Calculated properties

formula  symmetry  system  theory  result
CuInGe2O6  R3  cadmium substitutional on copper (CdCu), 1 in 4  r²SCAN  lattice parameter along the a axis 5.205 angstrom; unit-cell edge length c 13.28 angstrom; mean distance between the dopant and its 3 nearest neighbours 2.181 angstrom; lattice volume change on a per-atom basis 2.546 %
Tl2PtCl4Br2  I4/mmm  -  HSE06  lattice parameter along the a axis 7.188 angstrom; unit-cell edge length c 10.22 angstrom; D_calc 5.698 g/cc; mean distance to the closest neighbouring atom 2.635 angstrom; minimum distance between any two atoms 2.320 angstrom
monoclinic ruthenium tetraphosphide  -  -  r²SCAN  lattice parameter along the a axis 4.703 angstrom; lattice constant b 4.691 angstrom; unit-cell edge length c 7.122 angstrom
La3ScO  R-3m  sulfur substitutional on oxygen (SO), 1 in 7  r²SCAN  lattice parameter along the a axis 7.344 angstrom; unit-cell edge length c 9.001 angstrom; mean distance between the dopant and its 6 nearest neighbours 2.799 angstrom; lattice volume change on a per-atom basis 3.878 %
VPt8  I4/mmm  lithium substitutional on platinum (Li_Pt) (next to 10 Pt and 2 V), 1 in 24  PBEsol  lattice parameter along the a axis 8.236 angstrom; unit-cell edge length c 3.867 angstrom; mean distance between the dopant and its 12 nearest neighbours 2.698 angstrom; lattice volume change on a per-atom basis -0.977 %
Cu2ZnSnSe2Te2  Fmm2  -  r²SCAN  lattice parameter along the a axis 8.314 angstrom; lattice constant b 8.422 angstrom; unit-cell edge length c 11.81 angstrom; D_calc 5.817 g/cc; mean distance to the closest neighbouring atom 2.498 angstrom; mean separation ⟨d⟩ between zinc and its 4 closest neighbors 2.571 angstrom
CaMgAg4  F-43m  Li substituting for Mg, 1 in 4  r²SCAN  lattice parameter along the a axis 7.897 angstrom; mean distance between the dopant and its 16 nearest neighbours 3.311 angstrom; lattice volume change on a per-atom basis -0.054 %
LaZnSi  P-6m2  silver substitutional on zinc (AgZn), 1 in 8  r²SCAN  lattice parameter along the a axis 4.233 angstrom; unit-cell edge length c 4.406 angstrom; mean distance between the dopant and its 3 nearest neighbours 2.499 angstrom; lattice volume change on a per-atom basis 0.755 %
NbMo3S8  -  atomically thin sheet  r²SCAN  lattice parameter along the a axis 3.239 angstrom; lattice constant b 11.22 angstrom; vertical distance between the top and bottom atoms 3.113 angstrom
La2RuIr3  P63/mmc  -  r²SCAN  lattice parameter along the a axis 5.453 angstrom; unit-cell edge length c 8.843 angstrom; D_calc 13.93 g/cc; mean distance to the closest neighbouring atom 2.863 angstrom; minimum distance between any two atoms 2.713 angstrom
Sr3Sn2O7  Cmcm  Ba substituting for Sr (5-fold site), 1 in 12  r²SCAN  lattice parameter along the a axis 20.59 angstrom; lattice constant b 5.807 angstrom; unit-cell edge length c 5.740 angstrom; mean distance between the dopant and its 5 nearest neighbours 2.741 angstrom; lattice volume change on a per-atom basis 0.719 %
Sc4TeSe  P1  -  PBEsol  lattice parameter along the a axis 8.418 angstrom; lattice constant b 8.177 angstrom; unit-cell edge length c 8.420 angstrom